Simulation summary

According to DFT (PBE), the (11$\bar{2}$0) Pb$_{4}$SnS$_{2}$Se$_{3}$ surface (R$\bar{3}$m, rhombohedral) (6.5 Å thick) has an average nearest-neighbour interatomic distance of 2.769 Å, a separation of the film's two opposite outermost atomic planes of 4.309 Å and a min. internuclear distance of 2.576 Å.
At the DFT (PBE) level, the (010) surface of SnGe (P21/m) (6.6 Å film, hydrogen-capped) shows a calculated minimum direct band gap of 0.963 eV.
According to PBEsol+D3(BJ), the (11$\bar{2}$0) ordered Cd$_{0.5}$Zn$_{0.5}$O surface (P3m1, trigonal) (10.1 Å thick) has an electron affinity (EA) of 5.11 eV.
According to DFT (PBE), the C$_{i}^{0}$ defect in titanium niobium nitride (Ti$_{3}$NbN$_{4}$) (P4/mmm, tetragonal) (supercell of 32 atoms) has a maximum host-atom displacement of 0.978 Å.
At the DFT (PBEsol) level, the Pb$_{Ge}^{0}$ defect (next to 3 Ge and 1 Si) in PbSiGe$_{2}$ (P3m1, trigonal) (36-atom cell, μ$_{i}$ = μ$_{i}$(pure element)) shows an E$_{f}$ of 0.57 eV.
At the DFT (PBE) level, the (10$\bar{1}$0) intermetallic CoFe surface (R$\bar{3}$m, rhombohedral) (5.0 Å thick) shows a magnetic moment of 2.23 μ_B/atom.
At the DFT (PBEsol) level, the (001) B1 scandium antimonide surface (11.8 Å thick) shows a workfunction of 4.39 eV.
According to MACE-MPA-0 (machine-learned potential), the (010) monoclinic digallium triselenide surface (17.5 Å thick) has a surface energy σ of 0.27 J/m^2.
At the DFT (PBE) level, Re3Ir (I4/mmm) (remark: doubtful: it includes the strain energy of another functional's geometry) shows a formation energy of -0.08 eV atom⁻¹.
At the DFT (PBE) level, the Ga$_{Si}$ defect in ordered Ge$_{0.75}$Si$_{0.25}$ (Pmn2$_{1}$, orthorhombic) (substituted fraction x = 1/8) (remark: doubtful: it includes the strain energy of another functional's geometry) shows a substitution energy E$_{sub}$ of 0.09 eV.
At the PBEsol+D3(BJ) level, the (10$\bar{1}$0) ordered Mg$_{0.5}$Zn$_{0.5}$Se surface (R$\bar{3}$m, rhombohedral) (7.7 Å thick) shows a calculated band gap of 0.48 eV.
At the rev-vdW-DF2 level, the Sb$_{Sn}$ defect (site 3 of 3) in copper tin oxide (CuSn$_{3}$O$_{4}$) (P4mm, tetragonal) (substituted fraction x = 1/12) shows a DOS within ~0.4 eV of E$_{F}$ of 0.126 states/eV per atom.
According to rVV10, Ge$_{2}$Sc$_{2}$Te$_{5}$ (P$\bar{3}$m1, trigonal) has a formation energy of -0.67 eV atom⁻¹.
According to DFT (PBEsol), the (100) surface of TaWN2 (Pmn21) (9.2 Å film) has a surface energy σ of 1.59 J/m^2.
At the DFT (PBEsol) level, the Ti$_{Nb}$ defect in ordered LiTa$_{0.5}$Nb$_{0.5}$O$_{3}$ (R3, rhombohedral) (substituted fraction x = 1/4) shows a unit cell dimension a of 5.128 Å, a lattice parameter c of 13.77 Å, an average distance from the impurity site to the 6 nearest atoms of 1.970 Å and a lattice volume change on a per-atom basis of -0.500 %.
At the DFT (PBE) level, ordered Hf$_{0.5}$Ti$_{0.5}$O$_{2}$ (I4$_{1}$/a, tetragonal) (remark: doubtful: it includes the strain energy of another functional's geometry) shows a mixing enthalpy with respect to P42/nmc HfO$_{2}$ and P42/nmc TiO$_{2}$ of -65.21 meV atom⁻¹.
At the PET-OMAD-S (machine-learned potential) level, the (110) aluminum antimonide surface (8.7 Å thick) shows a surface energy σ of 0.60 J/m^2.
At the DFT (PBEsol) level, the (100) intermetallic AgCuSn surface (I4/mmm, tetragonal) (4.1 Å thick) shows a workfunction of 4.34 eV.
According to PBE+D3, the (001) surface of Ge7Si (C2/m) (8.0 Å film, hydrogen-capped) has an electron affinity (EA) of 3.36 eV.
According to HSE06@PBE, a 2D sheet of ordered W$_{0.5}$Mo$_{0.5}$Te$_{0.5}$Se$_{1.5}$ (remark: doubtful) has a valence band maximum below the vacuum level of 4.97 eV.
According to PET-MAD-S 1.6 (machine-learned potential), the V$_{C}^{0}$ defect (next to 4 Ta and 2 Zr) in zirconium tantalum carbide (ZrTa$_{3}$C$_{4}$) (Pm$\bar{3}$m, cubic) (32-atom cell, μ$_{i}$ = μ$_{i}$(pure element)) has an E$_{f}$ of 0.95 eV.
At the DFT-LDA level, Sn$_{2}$GeSeTe$_{2}$ (P3m1, trigonal) (remark: doubtful: the gap is so narrow that the bands may be inverted) shows a hole conductivity effective mass (directional harmonic mean) of 0.136 mₑ.
According to DFT (PBEsol), ordered Sc$_{0.5}$In$_{0.5}$N (Cm, monoclinic) has a volume of 11.9 Å^3/atom.
At the PET-OMat-S (machine-learned potential) level, a neutral Sb-on-Bi antisite (site 1 of 2) in a sheet of Bi2InSbTe6 (20-atom cell, from the pure elements) shows an E$_{f}$ of 0.21 eV.